First-principles data

| Crystal | Symmetry | Functional | Formation enthalpy [eV per atom] |
|---|---|---|---|
| KCuO2 | Pmmm, #47 | r²SCAN | -1.1 |
| YScTe2SeS | P1, #1 | r²SCAN | -1.6 |